Computed values

Compound & Symmetry & Case & Functional & Remark & Result \\
\hline
vanadium monocarbide (VC) & Fm-3m, cubic & F$_\text{i}$ diffusion, lowest-energy state has F occupying a C site with that C displaced, F$_2$ partial pressure 1 bar, assuming dilute solution and no compound & r2SCAN+rVV10 + harmonic transition-state theory on rescaled r2SCAN geometries and vibrations & not checked against measurements; run without spin, though r2SCAN would give the crystal moments; the small cell strains the saddle, raising its energy; a lower path may have been missed & log₁₀ of the permeability Φ (atoms m⁻¹ s⁻¹) at 100 °C -36.3; log₁₀ of the permeability Φ (atoms m⁻¹ s⁻¹) at 400 °C -11.5; log₁₀ of the permeability Φ (atoms m⁻¹ s⁻¹) at 800 °C 0.0 \\
CH$_3$CH$_2$O on the (0001) face of ruthenium precovered by N,N′-dimethylacetamidinate at 3.1 per nm² & - & 1.59 nm² cell, Me-amd: N,N'-dimethylacetamidinate & RPBE//rev-vdW-DF2 & the same calculation in rev-vdW-DF2 missed its lab check on clean surfaces & ΔE$_f$ (vs. CH$_4$(g), H$_2$O(g), H$_2$(g)) 3.23 eV \\
amorphous 3:1:1 indium-gallium-zinc oxide & - & O atom (bonded to 2 In and 2 Zn; 2.96 Å from the defect) at an O vacancy (charge 0; the missing O was bonded to 3 In and 1 Zn; nearest metals In at 2.0 Å, In at 2.1 Å, Zn at 2.5 Å, In at 2.7 Å and Zn at 2.9 Å) & HSE06 on r2SCAN geometries & such values missed their lab check; a learned potential made the glass; it may ionize in a larger cell & oxygen-17 quadrupolar coupling C_Q 3.18 MHz \\
(0001)-oriented β-Si$_3$N$_4$ with surface concentrations of 6.0 × 10¹⁴ NH$_2$/cm² and 6.0 × 10¹⁴ NH/cm² & - & Si atom (in a molecule with no bond to the surface; bonded to 3 O and C) of intact adsorbed (3-aminopropyl)triethoxysilane, surface concentration Γ = 0.67 nm⁻² & r2SCAN+rVV10 & - & shortest Si–O bond length 1.63 Å; largest bond length d(Si–O) 1.64 Å; Si–C bond length 1.85 Å; vertical offset Δz from the highest non-H atom of the pre-adsorption surface 3.4 Å \\